{"compound": "aqueous species MoO2F4²⁻", "system": "octahedral, singlet", "method": "B3LYP-D4/C-PCM with no outer waters", "smallest bond length between Mo and F [Å]": 1.948, "longest bonded Mo–F distance [Å]": 2.056, "Mo–O(oxido) bond length [Å]": 1.720}